| crystal | system | method | remark | ¹⁷O C_Q [MHz] |
|---|---|---|---|---|
| amorphous InGaZnO₄ (a-InGaZnO₄) | O atom (bonded to 3 In and 1 Zn; 3.18 Å from the defect) at an O vacancy holding two H (charge 0; as two H on metals; the missing O was bonded to 1 Ga and 3 Zn; nearest metals Zn at 1.7 Å, Zn at 1.9 Å, Zn at 2.5 Å, Ga at 3.1 Å and In at 3.4 Å) | HSE06 on r2SCAN geometries | such values missed their lab check; a learned potential made the glass | -3.40 |